First-principles data

## Li4Ba2SrP4 [Immm]
r²SCAN results
unsigned quadrupole coupling constant (QCC) of Ba: 26.6 MHz
maximum barium nuclear quadrupole resonance (NQR) frequency: 14.2 MHz
Sr-site V_zz: -5.97 ×10²¹ V/m²
quadrupole asymmetry parameter for strontium: 0.75
unsigned quadrupole coupling constant (QCC) of Sr: 44.0 MHz
maximum strontium nuclear quadrupole resonance (NQR) frequency: 7.00 MHz

## hexagonal SrMg₂Ag₃ [P6/mmm, hexagonal]
r²SCAN results
reflectivity at 450 nm: 64 %
reflectivity at 550 nm: 85 %
reflectivity at 633 nm: 88 %
reflectivity at 650 nm: 88 %

## CuGa2S4 [P-42m]
r²SCAN results
bulk modulus of elasticity: 54.3 GPa

## Rb4K2BiAs [P-6m2]
r2SCAN+rVV10 results
atomic volume: 43.8 Å³ per atom

## rhombohedral MgPt₄Ga₂Al [R-3m, rhombohedral]
r²SCAN results
free-carrier plasma energy without interband screening: 6.42 eV
lowest unscreened intraband plasma energy over electric-field directions: 5.20 eV
lowest plasmon energy ħω_pl: 18.91 eV
plasmonic FOM (−Re ε/Im ε) at 633 nm: 0.63
fraction of incident sunlight absorbed by an opaque specimen: 31 %
light transmittance τ_v of a 10 nm layer: 35 %

## orthorhombic Pb₂ZnNpO₈ [Cmmm, orthorhombic]
r2SCAN shifted to the HSE06 gap results
photon energy hν at the 1 per micron onset of direct absorption: 3.48 eV
theoretical optical absorption onset relative to E_g: 0.78 eV
photon energy hν at the 10 per micron onset of direct absorption: 3.83 eV
direct-transition absorption coefficient α(589 nm): 0.00 per μm
ideal solar cell efficiency η (thickness L = 0.5 μm, direct absorption): 1.9 %

## CsCu4S3 [P4/mmm]
r²SCAN results
remark: metallic, and in good metals electrons carry most of the heat
electronic contribution to the thermal conductivity at room temperature (Wiedemann–Franz law): 7.3 W/(m·K)
B/G: 2.16
longitudinal wave velocity: 3.92 km s⁻¹
v_t: 2.10 km s⁻¹
mean sound velocity v_m: 2.35 km s⁻¹
Debye temperature (Θ_D): 262 K
minimum phonon thermal conductivity: 0.64 W/(m·K)

## rhombohedral CoMn₃O₈ [R-3m, rhombohedral]
r2SCAN+U results
magnetization M: 0.83 Bohr magnetons per atom

## monoclinic K₂Cr₂AsSe₆ [C2/m, monoclinic]
r2SCAN+rVV10 results
⟨V_Bader⟩(K): 22.0 Å3
⟨V_Bader⟩(Cr): 10.6 Å3
⟨V_Bader⟩(As): 15.8 Å3
⟨V_Bader⟩(Se): 31.8 Å3

## Mg3PdCu2 [P-3m1]
r²SCAN results
real part of the dielectric function at 633 nm: -13
imaginary permittivity ε″ at 633 nm: 12

## monoclinic Hf₂Ti₃P₂ [C2/m, monoclinic]
r²SCAN results
maximum ρλ over the transport axes: 36.7 ×10⁻¹⁶ Ω m²

## orthorhombic La₃Ir₃Si₂ [Pnma, orthorhombic]
r²SCAN results
⟨V_Bader⟩(La): 21.8 Å3
⟨V_Bader⟩(Ir): 26.7 Å3
⟨V_Bader⟩(Si): 14.0 Å3